Simulation summary

At the DFT-r2SCAN level, gunningite (ZnSO4·H2O) shows an energy above hull of 0.0 meV/atom, a cohesive energy of 4.02 eV/atom and a density of 3.36 g/cm³. When it is measured, the density is 3.28 g/cm³ (288 K).
According to HSE06 + spin-orbit coupling, holes in CaCrO4 (calcium chromate) in Cmcm has a Seebeck coefficient at 600 K (doping 1e+18 per cm³) of 764 μV/K, a Seebeck coefficient at 600 K (doping 1e+19 per cm³) of 566 μV/K, a Seebeck coefficient at 600 K (doping 1e+20 per cm³) of 368 μV/K and a Seebeck coefficient at 600 K (doping 1e+21 per cm³) of 174 μV/K.